Computed values

Compound	Space group	Method	Imaginary part of the dielectric constant due to interband transitions at 3 eV	Imaginary part of the dielectric constant due to interband transitions at 5 eV
orthorhombic Ir<sub>6</sub>Hf<sub>5</sub>Sc	No. 71	r2SCAN	15	14